Formula & System & Method & Maximum attractive force on the departing MoBr [eV/Å] & Upward displacement of the MoBr at maximum restoring force [Å] & off-normal angle of the MoBr trajectory as it gets clear of the surface [degrees] & Lateral kinetic energy of MoBr as it clears the surface [eV] & E$_{kin}$ (rot. + vib.) of the outgoing MoBr as it escapes the surface [eV] & Total kinetic energy of the slab atoms at the moment the MoBr comes clear [eV] \\
\hline
clean Mo(110) + 3.6 Br/nm² & recoil ejection of MoBr from the surface, kick along the outward normal to the group MoBr as a whole with ligands that it shared with its neighbours, which has 10 Mo-Mo and 2 Br-Mo bonds to the surface and whose Mo lies 2.07 Å below the highest atom, 0.84 nm² cell at 0 K, one trajectory after a recoil of 9.744 eV & r2SCAN molecular dynamics & 3.53 & 1.04 & 4 & 0.00 & 0.60 & 0.61 \\